Computed values

Ge-O bond breaking in the cluster Ge(GeH3)(OH)2-OGeH3, modelling the native oxide of germanium, by HF in aqueous solution, extra explicit waters: 3, etchant: 1 M, mechanism: associative, path: alternative to the lowest found by PBE0-D3(BJ)/SMD//B3LYP-D4 (remark: this method missed its lab check) → Gibbs free energy of activation ΔG‡ at 25 °C for the greatest climb from the reactants or any previously reached minimum 58.0 kJ/mol
the aqueous cleavage of the Si-Sb bond of SiF3-SbH2 (a cluster model of antimony-doped silicon) by OH⁻, 3 further explicit waters, etchant at 1 mol/L, associative path by ωB97M-V/SMD//B3LYP-D4 (remark: this method missed its lab check) → Gibbs free energy of activation ΔG‡ at 25 °C for the greatest climb from the reactants or any previously reached minimum 38.8 kJ/mol, log10 of the reaction rate per bond in 1/s from the Eyring equation at 25 °C with 1 M etchant 6.0
reaction in which H2O2 in water oxidizes the gallium–phosphorus bond of the GaP model cluster Ga(OH)2(H2O)-PH2, with 4 extra water molecules treated explicitly, 1 mol L⁻¹ etchant, oxidation via a multistep mechanism by LC-ωPBE-D3(BJ)/SMD//B3LYP-D4 (remark: this method missed its lab check; the metal has fewer neighbors than in many solids, so may react far more easily than its film; the metal may hold too few waters; ωB97M-V's barriers on metals are below measured ones) → Gibbs free energy of activation ΔG‡ at 25 °C for the greatest climb from the reactants or any previously reached minimum 119.5 kJ/mol, log10 of the reaction rate per bond in 1/s from the Eyring equation at 25 °C with 1 M etchant -8.1
the aqueous cleavage of the Hf-O bond of Hf(OH)3-OY(OH)2(H2O) (a cluster model of doped or mixed HfO2) by acid hydrolysis with H3O⁺, 3 further explicit waters, etchant at 1 mol/L, hydrolysis by LC-ωPBE-D3(BJ)/SMD//B3LYP-D4 (remark: this method missed its lab check; the metal has fewer neighbors than in many solids, so may react far more easily than its film; the metal may hold too few waters; ωB97M-V's barriers on metals are below measured ones; forms with a further bridge, which can be much lower, were left out) → Gibbs free energy of activation ΔG‡ at 25 °C for the greatest climb from the reactants or any previously reached minimum 48.5 kJ/mol, log10 of the reaction rate per bond in 1/s from the Eyring equation at 25 °C with 1 M etchant 4.3
H3PO4-induced splitting of Si(OH)3-OSi(OSiH3)3 (SiO2 model cluster) at its Si–O bond under aqueous conditions, extra explicit waters: 3, etchant: 1 M, mechanism: associative, path: alternative to the lowest found by r2SCAN-D4/SMD//B3LYP-D4 (remark: this method missed its lab check) → Gibbs free energy of activation ΔG‡ at 25 °C for the greatest climb from the reactants or any previously reached minimum 59.6 kJ/mol
aqueous oxidation of the Si-Si bond of Si(SiH3)3-SiH3 (a silicon cluster model) by H2O2 with F⁻, 3 additional explicit waters, 1 M preassociated etchant, alternative (not the lowest) path, multistep oxidation by PBE0-D3(BJ)/SMD//B3LYP-D4 (remark: this method missed its lab check) → Gibbs free energy of activation ΔG‡ at 25 °C for the greatest climb from the reactants or any previously reached minimum 89.9 kJ/mol
Zn-O cleavage step in wet etching of In, Ga, Zn or Sn oxide (e.g. IGZO or ITO) with aqueous H2SO4 (cluster model Zn(OH)(H2O)2-OZn(OH)(H2O)2), 1 M pre-complexed etchant, +3 explicit H2O, new metal-ligand bond forms first by ωB97M-V/SMD//B3LYP-D4 (remark: this method missed its lab check; the metal has fewer neighbors than in many solids, so may react far more easily than its film; the metal may hold too few waters; ωB97M-V's barriers on metals are below measured ones; forms with a further bridge, which can be much lower, were left out) → Gibbs free energy of activation ΔG‡ at 25 °C for the greatest climb from the reactants or any previously reached minimum 32.8 kJ/mol, log10 k (Eyring, per bond, k in s⁻¹, 25 °C, 1 M preassociated etchant) 7.0
cleavage of the Si-O bond of Si(CH3)2-O by OH⁻ in aqueous solution, ring Si(CH3)2O(SiH2O)3 (cluster model of a low-k organosilicate), 3 additional explicit water molecules, 1 M etchant, associative mechanism by r2SCAN-D4/SMD//B3LYP-D4 (remark: this method missed its lab check) → Gibbs free energy of activation ΔG‡ at 25 °C for the greatest climb from the reactants or any previously reached minimum 65.5 kJ/mol, log10 of the reaction rate per bond in 1/s from the Eyring equation at 25 °C with 1 M etchant 1.3
splitting of Si(OH)3–CH3 (a cluster mimicking low-k organosilica) at the Si–C bond by OH⁻ under aqueous conditions, no explicit water beyond the model, etchant concentration 1 mol·L⁻¹, associative mechanism by DLPNO-CCSD(T)/CBS//B3LYP-D4 plus ωB97M-V/SMD solvation (remark: this method missed its lab check; B3LYP-D4 and ωB97M-V disagree, so the saddle may be misplaced; with so few waters the barrier may be far off) → Gibbs free energy of activation ΔG‡ at 25 °C for the greatest climb from the reactants or any previously reached minimum 114.2 kJ/mol, log10 of the reaction rate per bond in 1/s from the Eyring equation at 25 °C with 1 M etchant -7.2
H3PO4-induced splitting of Si(OH)2F-OSi(OH)3 (SiO2 model cluster) at its Si–O bond under aqueous conditions, extra explicit waters: 3, etchant: 1 M, mechanism: associative, path: alternative to the lowest found by r2SCAN-D4/SMD//B3LYP-D4 (remark: this method missed its lab check) → Gibbs free energy of activation ΔG‡ at 25 °C for the greatest climb from the reactants or any previously reached minimum 56.8 kJ/mol
aqueous oxidation of the Ge-Ge bond of Ge(OGeH3)3-GeH3 (a cluster model of germanium under its native oxide) by HO2⁻, 1 M etchant, 3 extra explicit solvent waters, competing path to the lowest found, oxidation in multiple steps by LC-ωPBE-D3(BJ)/SMD//B3LYP-D4 (remark: this method missed its lab check; rough, as a constrained structure stands in for a saddle; ωB97M-V's barriers for Ge and SiGe are far above those from measured etch rates) → Gibbs free energy of activation ΔG‡ at 25 °C for the greatest climb from the reactants or any previously reached minimum 127.8 kJ/mol
Zr–O cleavage reaction ZrF3–OSi(OH)3 + HF + H3O⁺ in water (zirconium silicate cluster model), pathway via initial coordination of the entering group to the metal, an alternative to the lowest one located, 3 additional explicit waters, preassembled etchant at 1 mol/L by LC-ωPBE-D3(BJ)/SMD//B3LYP-D4 (remark: this method missed its lab check; the metal has fewer neighbors than in many solids, so may react far more easily than its film; the metal may hold too few waters; ωB97M-V's barriers on metals are below measured ones; forms with a further bridge, which can be much lower, were left out) → Gibbs free energy of activation ΔG‡ at 25 °C for the greatest climb from the reactants or any previously reached minimum 37.4 kJ/mol